formula, symmetry, functional, remark, result
hexagonal V5Ni, #194, MACE-MPA-0 (machine-learned potential), -, volume 13.3 Å³/atom
rhombohedral CdHgZn3Te5, #160, GGA-PBEsol, -, calculated band gap 0.32 eV
orthorhombic GaBN2, #39, DFT-LDA, doubtful, hole mass (harmonic mean over directions) 1.171 m_e
C18H10Cl2As2O4, P21/c, r2SCAN+D3(BJ), -, density 2.090 g/cm³; mean distance to the nearest neighbour 1.234 Å; lattice constant a 14.50 Å; lattice constant b 3.451 Å; lattice constant c 17.87 Å; β of the conventional cell 114.8 °